Within PBEsol, Na2CaSnSTe3 in Cm (+3% biaxial strain in the (100) plane) is found to have a strain energy of 4.428 meV atom⁻¹ and an average in-plane stress (tensile positive) of 0.663 GPa.

Within LDA, mercuric selenide in Pnma, orthorhombic (-2.25% biaxial strain in the (100) plane) is found to have a strain energy of 6.619 meV atom⁻¹ and an average in-plane stress (tensile positive) of -1.874 GPa.

Within PET-OMat-S (machine-learned potential), Ti3Mn2Fe in P4/mmm, tetragonal (-3% biaxial strain in the (001) plane) is found to have a strain energy of 26.51 meV atom⁻¹ and an average in-plane stress (tensile positive) of -11.33 GPa.

Within PBEsol, β-gallia in C2/m, monoclinic (+3% biaxial strain in the (010) plane) is found to have a strain energy of 19.24 meV atom⁻¹ and an average in-plane stress (tensile positive) of 9.651 GPa.

Within SevenNet-l3i5 (machine-learned potential), B11 TiCu (+1.5% biaxial strain in the (110) plane) is found to have a strain energy of 4.535 meV atom⁻¹ and an average in-plane stress (tensile positive) of 3.277 GPa.

BeCdSeTe in Pmm2 (+1% biaxial strain in the (100) plane) was studied in PET-MAD-S 1.6 (machine-learned potential), where its strain energy equals 1.691 meV atom⁻¹ and its average in-plane stress (tensile positive) equals 1.075 GPa.

LaAlTe2 in Pm (-2.4% uniaxial strain along [001]) was studied in LDA, where its strain energy equals 5.534 meV atom⁻¹ and its σ (uniaxial, tension positive) equals -2.687 GPa.

Within PET-MAD-S 1.6 (machine-learned potential), L12 ZrRh3 (+1.2% biaxial strain in the (111) plane) is found to have a strain energy of 5.927 meV atom⁻¹ and an average in-plane stress (tensile positive) of 5.059 GPa.